DFT results

crystal & space group & method & result \\
\hline
Fe2Co3Ga & P-3m1 & DFT-r2SCAN & electric field gradient V_zz at Ga 0.62 ×10²¹ V/m²; Ga-site field-gradient asymmetry parameter 0.00; modulus of the gallium nuclear quadrupole coupling e²Qq/h 2.55 MHz; highest NQR transition frequency for Ga 1.28 MHz \\
Sm2Zn(SO4)2(TeO3)2 & P-1 & DFT-r2SCAN & electric field gradient V_zz at Zn 4.44 ×10²¹ V/m²; Zn-site field-gradient asymmetry parameter 0.99; modulus of the zinc nuclear quadrupole coupling e²Qq/h 13.1 MHz; highest NQR transition frequency for Zn 3.47 MHz; electric field gradient V_zz at Te -49.0 ×10²¹ V/m²; Te-site field-gradient asymmetry parameter 0.15 \\